DFT results

Compound, Symmetry, Case, Functional, Remark, Result
ZnMgSiO4, "Imma, orthorhombic", +1.2% uniaxial strain along [010], r2SCAN, -, maximum distance from Mg to its first-shell neighbors 2.076 Å; average lateral strain -0.339 %
ordered NaBr0.75Cl0.25, "Pm-3m, cubic", -, r2SCAN, -, electron band mass 0.35 m_e
NaAuSe, P4/nmm, on the lattice of NaAgSe, PBEsol, -, average distance from each atom to its closest neighbor 2.855 Å; average Au-site bond length (12 nearest neighbors) 2.974 Å
Al4P2AsSb, "P-42m, tetragonal", -, LDA, -, θ_D from the mean sound velocity 414.8 K
Ni2PdPt3Co2, "Pmm2, orthorhombic", "-3% biaxial strain in the (100) plane, other dimensions held", MACE-MPA-0 (machine-learned potential), -, "elastic strain energy 40.67 meV/atom; average in-plane normal stress (+ tensile, − compressive) -17.46 GPa"
WSSe, Cm, -1.6% biaxial strain in the (100) plane, GFN1-xTB (tight binding), doubtful, electron band mass 0.55 m_e
Ti2CaPbO6, "R3m, rhombohedral", -, MACE-MPA-0 (machine-learned potential), without LO-TO splitting, highest Γ-point phonon frequency 811 1/cm
InAl3O6, R3, -, r2SCAN, doubtful: it includes the strain energy of another functional's geometry, formation enthalpy -2.94 eV per atom